Simulation summary

compound & space group & functional & incompressibility [GPa] \\
\hline
CoPdNiSi$_{6}$ & No. 156 & MACE-MPA-0 (machine-learned potential) & 168 \\